Simulation summary

W₂Be₁₀C₇ [R3m]
functional: r²SCAN+rVV10
crystal density: 6.37 g cm⁻³
energy relative to competing phases: 48 meV per atom
atomization energy per atom: 6.00 eV per atom
total density of states (TDOS) at EF: 0.11 per eV per atom

defect pyrochlore CsFe₂F₆ [Fd3̄m]
functional: r2SCAN meta-GGA
crystal density: 4.14 g cm⁻³
energy relative to competing phases: -31 meV per atom
atomization energy per atom: 4.43 eV per atom
total density of states (TDOS) at EF: 0.45 per eV per atom

zinc-blende CoO [F-43m]
functional: r²SCAN+U
spin polarisation of the current along its most favourable direction: 0.0 %
maximum altermagnetic spin splitting: 0.00 eV
avg. altermagnetic splitting ΔE_avg: 0.000 eV

Sr₂MgF₆ [I4/mmm]
functional: HSE06 hybrid DFT
calculated minimum vertical gap between the valence and conduction bands: 8.94 eV
crystal density: 4.27 g cm⁻³